Mo3Si (trimolybdenum silicide) in Pm-3n, carbon trapped by the silicon vacancy, C coordinated by 6 Mo, vacancy formation energy included, C from CH4 releasing H2, removed Si referenced to elemental Si by r2SCAN+rVV10 on rescaled r2SCAN geometries (remark: not checked against measurements) -> solution energy without ZPE correction 5.98 eV, solution energy including r2SCAN zero-point energy 5.36 eV
amorphous phase of In-Ga-Zn-O with 1:4:1 cation stoichiometry, O atom (bonded to 2 In and 2 Ga; 2.76 Å from the defect) at an O vacancy holding one H (charge +1; as H on metal; the missing O was bonded to 1 In and 3 Ga; nearest metals Ga at 1.9 Å, Ga at 2.1 Å, Ga at 2.5 Å, In at 2.5 Å and Ga at 3.2 Å) by HSE06 on r2SCAN geometries (remark: such values missed their lab check; a learned potential made the glass) -> ¹⁷O QCC (C_Q) 3.67 MHz
monoclinic ZrO2 in P21/c, Ge on Zr's site next to Sc on Zr's site, charge 0, spin 1/2, about C1 symmetry, nucleus: Ge with 6 O at 1.86 to 2.02 Å, part of the defect, 1.86 Å from the atom with the most spin by DD-PBE0 on HSE06 geometries (remark: a lower, rearranged state exists) -> e²qQ/h of ⁷³Ge 6.54 MHz, Voronoi spin population of the atom -0.006 electrons
Ru(0001) with no preadsorbed species, band of the C-H stretch of CH2 bonded to three Ru (the higher in wavenumber of 2 such; one mode per cell) at the reacting site after the step Me* → CH2* + H* (earlier: Me is adsorbed alone), slab model with a cell area of 1.0 nm² by rev-vdW-DF2 (remark: such values missed their lab check in r2SCAN+rVV10; the product may have lower forms) -> harmonic vibrational frequency 2959 cm⁻¹
HfI4 adsorbed on Hf/N-terminated HfN(100) by RPBE//rev-vdW-DF2 (remark: the same calculation in rev-vdW-DF2 missed its lab check) -> energy of adsorption (negative = exothermic) -2.73 eV, E_f [reference phases: Hf(s), HI(g), H2(g)] -7.69 eV
H/Si(100)-(2×1) with H-Si-Si-H dimers, etch step (*Si)2(*SiH)Si• + CCl4(g) → (*Si)2(*SiH)SiCl + CCl3(g) (the dangling bond taking Cl from CCl4), lateral cell size: 1.18 nm² by rev-vdW-DF2//r2SCAN+rVV10 (remark: r2SCAN+rVV10 missed its lab check on barriers; no saddle was found; semilocal DFT tends to lower or remove radicals' barriers; the barrier from the intact adsorbed state is unknown) -> overall barrier height (greatest energy of any state above any preceding one, desorption steps included) 0.22 eV
Ga on Si's site near the interface of SiO2 on the polar faces of Al0.25Ga0.75N, 2.0 Å into the amorphous SiO2 from interface 2, the N face, (000-1), of Al0.25Ga0.75N against SiO2, at a site bonded to 1 N + 3 O by HISS (remark: one site in one model; the same calculation in HSE06 missed its lab check) -> trap energy ET − EV for the 0/-1 transition, with respect to the Al0.25Ga0.75N valence band 1.73 eV
gaseous AlMe2(iPr-amd), name: (N,N'-diisopropylacetamidinato)dimethylaluminium by G0W0@ωB97X-D3(BJ)//ωB97X-D3(BJ) (remark: not checked against measurements) -> vertical ionization energy from occupied level 26 (counted from the HOMO, degenerate levels as one) 25.2 eV, vertical ionization energy from occupied level 27 (counted from the HOMO, degenerate levels as one) 27.0 eV, vertical ionization energy from occupied level 28 (counted from the HOMO, degenerate levels as one) 29.5 eV
α-quartz SiO2 in P3221, Hf on Si's site next to interstitial O, charge +2, spin 1, about C1 symmetry, nucleus: O with 1 Si at 1.62 Å and 1 Hf at 1.93 Å, 2.57 Å from the atom with the most spin by HSE06 -> ¹⁷O Fermi contact term -4.93 MHz, ¹⁷O anisotropic HFCC A_aniso (A∥ = A_iso + 2A_aniso) -2.75 MHz, ¹⁷O quadrupole coupling constant -3.30 MHz, ηQ 0.09, Voronoi spin population of the atom 0.029 electrons, spin-up minus spin-down s occupation in the atom's PAW sphere 0.001 electrons
reaction Ir(EtCp)(chd)* + H* → Ir(chd)* + EtCpH* on Ir(211), EtCpH: 1-ethylcyclopentadiene, chd: 1,3-cyclohexadiene by harmonic transition-state theory on RPBE//rev-vdW-DF2 (remark: close to its periodic image, so may depend on the cell's size; a lower path, on which other bonds change too, may exist; a much lower path may exist; only an estimate, as no saddle converged) -> log10 kb (s⁻¹ per site, unit coverages) at 300 °C -15.5
the reaction CH3I* → CH3* + I* on Al-terminated D023-ZrAl3(110) by r2SCAN+rVV10//rev-vdW-DF2 (remark: not checked against measurements) -> reaction energy for separately adsorbed reactants and products -1.98 eV
amorphous phase of In-Ga-Zn-O with 3:2:1 cation stoichiometry, 36 In atoms, defect-free, melt-quenched sample 6 by r2SCAN (remark: such values missed their lab check, which had only other elements; a learned potential made the glass) -> site-averaged absolute value of C_Q for ¹¹⁵In (all In sites) 188 MHz, mean absolute ¹¹⁵In quadrupolar coupling constant C_Q over the 19 sites coordinated by 5 O atoms 183 MHz, mean absolute ¹¹⁵In quadrupolar coupling constant C_Q over the 16 sites coordinated by 6 O atoms 194 MHz